NaBC5 (P-6m2) by DFT-HSE06 => average volume per atom 11.0 A^3/atom
LaAsTe (Pnma) by r2SCAN+rVV10 => bulk modulus B0 64 GPa
potassium pentavanadate (K3V5O14) (P-1), temperature: 300 by r2SCAN+rVV10 => largest principal value of the r2SCAN BTE lattice thermal conductivity tensor at 300 K 0.85 W/mK, average lattice thermal conductivity κL at 300 K without isotope scattering (Boltzmann transport equation, r2SCAN) 0.72 W/mK, 4-phonon to total scattering rate ratio for heat-carrying modes (phonon BTE, r2SCAN, 300 K) 10.5 %, phonon mean-free-path at a normalised accumulated thermal conductivity of 0.5 at 300 K (Peierls–Boltzmann equation, r²SCAN) 10.4 nm, lattice thermal conductivity κa at 300 K from r2SCAN BTE calculations 0.80 W/mK, phonon thermal conductivity along b at 300 K from r²SCAN Boltzmann transport calculations 0.77 W/mK
MgZrSb (Pnma) by DFT-r2SCAN (remark: the magnetic order is undecided) => largest atomic magnetic moment 0.41 Bohr magnetons, magnetization 0.12 T, magnitude of the spin polarization at the Fermi level 15 %, magnetic energy difference ΔE = E_other − EFM (lowest-energy other order) 5 meV per magnetic atom
calcite-type aluminium orthoborate, temperature: 300, grain: 20 by Boltzmann equation in PET-MAD, on a structure that the potential relaxed and DFT didn't => wave-like tunneling fraction of κL at 300 K from the Boltzmann transport equation with a machine learning potential 1.27 %, proportion of heat-carrying phonon scattering due to 4-phonon interactions at 300 K (Peierls-Boltzmann equation, machine-learning force field) 3.4 %, phonon mean-free-path at a normalised accumulated thermal conductivity of 0.5 at 300 K (Peierls–Boltzmann equation, ML interatomic potential) 36.4 nm, MLIP lattice thermal conductivity in the a direction at 300 K from the phonon BTE 41.03 W/mK, lattice thermal conductivity along the b axis at 300 K from the Boltzmann transport equation with a machine-learning potential 41.03 W/mK, c-axis phonon thermal conductivity κph at T = 300 K (Boltzmann transport equation, MLFF) 39.82 W/mK
ordered Ba0.5Sr0.5AgO2 (P4/mmm), (001) facet by DFT-r2SCAN => γ_surf 0.84 J/m^2
LiCu2Mn6Te9 (P3m1) by DFT-r2SCAN (remark: the magnetic order is undecided) => net spin moment 0.51 μB per atom
hafnium pentatelluride (HfTe5) (Cmcm) by r2SCAN+D4 => bulk modulus B0 23 GPa
ZrNb2Ge6 (C222) by DFT-r2SCAN => net spin moment 0.00 μB per atom
HfZr2O6 (Imma) by DFT-r2SCAN => ΔHf -3.72 eV per atom
Cu6HfTaTe7I (R3m), temperature: 300, bands: hse06, carriers: electrons, doping: 19 by r2SCAN's bands fitted to HSE06's (with spin-orbit coupling) => Eg used (HSE06+SOC) 1.73 eV
LiGeTe2 (R-3m) by r2SCAN+rVV10 => ΔHf -0.41 eV per atom
BiMnHfO5 (Pbam), temperature: 300 by Boltzmann equation in PET-OMat, on a structure that the potential relaxed and DFT didn't => MLIP-BTE ⟨κ_lat⟩ at 300 K 1.27 W/mK, lattice contribution to the thermal conductivity at 300 K, maximum over all directions (Boltzmann transport, machine-learnt potential) 1.36 W/mK, MLIP-BTE phonon thermal conductivity at 300 K, minimised over all directions 1.10 W/mK, κL anisotropy (max/min) at 300 K from the phonon BTE with an ML potential 1.23, isotopically pure mean κL at 300 K (MLIP, BTE) 1.27 W/mK, MLIP-predicted mean relative line width of the phonon modes at 300 K from the Peierls-Boltzmann equation 6.84 %
BeAl2S4 (I-4), temperature: 300 by DFT-r2SCAN => largest principal value of the r2SCAN BTE lattice thermal conductivity tensor at 300 K 27.22 W/mK, average lattice thermal conductivity κL at 300 K without isotope scattering (Boltzmann transport equation, r2SCAN) 24.50 W/mK, 4-phonon to total scattering rate ratio for heat-carrying modes (phonon BTE, r2SCAN, 300 K) 4.5 %, phonon mean-free-path at a normalised accumulated thermal conductivity of 0.5 at 300 K (Peierls–Boltzmann equation, r²SCAN) 108.8 nm, lattice thermal conductivity κa at 300 K from r2SCAN BTE calculations 22.59 W/mK, phonon thermal conductivity along b at 300 K from r²SCAN Boltzmann transport calculations 22.59 W/mK
CaFeC (P4_2/nnm) by DFT-r2SCAN => net spin moment 0.00 μB per atom
NdTa2O6 (Pmma) by r2SCAN, for the best-conducting or the mean polarisation => lowest plasmon energy (best-conducting or mean polarization) 2.00 eV
TiO2 (C2/m) by DFT-r2SCAN => rigidity modulus 44 GPa, Young's modulus 118 GPa [measured: TiO2 (rutile, P42/mnm): shear modulus = 112.04 GPa (single crystal, 298 K, Hill average from single-crystal constants, ultrasonic pulse); TiO2 (tetragonal): Young's modulus = 283 GPa]
Ba3Cu26O16 (R32) by r2SCAN+U => bulk modulus B0 65 GPa
ZrBeAl (P-6m2) by r2SCAN+rVV10 => average volume per atom 15.7 A^3/atom
MgIn3SnP5 (P1) by r2SCAN+rVV10 => net spin moment 0.00 μB per atom
digallium pentatelluride (Ga2Te5) (P2_1/c) by r2SCAN+rVV10 => lattice thermal conductivity κa at 300 K from r2SCAN BTE calculations 2.85 W/mK, phonon thermal conductivity along b at 300 K from r²SCAN Boltzmann transport calculations 2.28 W/mK, phonon thermal conductivity along the c axis at 300 K from r2SCAN Boltzmann transport calculations 1.20 W/mK, phonon mean-free-path at a normalised accumulated thermal conductivity of 0.5 at 300 K (Peierls–Boltzmann equation, r²SCAN) 35.1 nm, average lattice thermal conductivity κL at 300 K without isotope scattering (Boltzmann transport equation, r2SCAN) 2.08 W/mK, 4-phonon to total scattering rate ratio for heat-carrying modes (phonon BTE, r2SCAN, 300 K) 9.5 %
orthorhombic copper(II) tantalate by r2SCAN+U => calculated minimum direct band gap 1.89 eV
Zn4SbPI2 (I-42m), temperature: 900, bands: hse06, carriers: electrons, doping: 19 by AMSET without the carriers' screening of phonons (r2SCAN's bands fitted to HSE06's, with spin-orbit coupling) => μn at 900 K from AMSET 22 cm²/(V s), AMSET electron mobility along the second-best axis at 900 K 19 cm²/(V s), POP share of the total electron scattering rate at 900 K (pure crystal) 97 %, electron POP scattering rate at 900 K (undoped crystal) 201.8 per ps, electron mobility at n = 10¹⁹ cm⁻³ and 900 K (AMSET) 20 cm²/(V s), n-type electrical conductivity from AMSET at a carrier density of 10¹⁹ cm⁻³ and T = 900 K 32 S/cm
MgGeSe3 (C2/m) by DFT-r2SCAN => average volume per atom 24.5 A^3/atom
Y4Si3H4Br4F10 (C2/m) by DFT-r2SCAN => average volume per atom 17.6 A^3/atom
Li2LaScMg2Sb4 (P-3m1) by DFT-r2SCAN => ΔHf -0.88 eV per atom
ordered K0.5Li0.5Si (I4_1/acd), temperature: 300 by Boltzmann equation in r2SCAN => average κL (r2SCAN, 300 K) 1.11 W/mK, 300 K lattice thermal conductivity (LTC) in the lowest-κ direction from r2SCAN Boltzmann transport calculations 0.86 W/mK, κL anisotropy (max/min) at 300 K from the r²SCAN phonon BTE 1.44, average phonon broadening relative to mode frequency at 300 K from the BTE with the r2SCAN functional 2.80 %, coherence fraction κC/(κP + κC) at 300 K from r2SCAN BTE calculations 17.00 %
MgSi10C10 (R3m) by DFT-PBEsol => average volume per atom 10.6 A^3/atom
bismuth orthoarsenate (BiAsO4) (I4_1/a), temperature: 300 by DFT-r2SCAN => largest principal value of the r2SCAN BTE lattice thermal conductivity tensor at 300 K 2.91 W/mK, average lattice thermal conductivity κL at 300 K without isotope scattering (Boltzmann transport equation, r2SCAN) 2.61 W/mK, 4-phonon to total scattering rate ratio for heat-carrying modes (phonon BTE, r2SCAN, 300 K) 8.8 %, phonon mean-free-path at a normalised accumulated thermal conductivity of 0.5 at 300 K (Peierls–Boltzmann equation, r²SCAN) 5.1 nm, lattice thermal conductivity κa at 300 K from r2SCAN BTE calculations 2.91 W/mK, phonon thermal conductivity along b at 300 K from r²SCAN Boltzmann transport calculations 2.91 W/mK
ordered ZnGeSb1.5As0.5 (C2), gap: G0W0, wavelength: 365, period: 100, width: 30, height: 150 by Meep, on r2SCAN with the gap of G₀W₀@r2SCAN => ER of the wire-grid polarizer (WGP) at 365 nm 39.8 dB, wire-grid transmittance T at λ = 365 nm 61 %
Mo2AlGe3 (P4mm) by DFT-r2SCAN => ΔHf -0.16 eV per atom
MoSiO4 (Cc) by r2SCAN+U => ρ 4.94 g/cc, decomposition energy ΔEd (compound minus competing phases) 179 meV per atom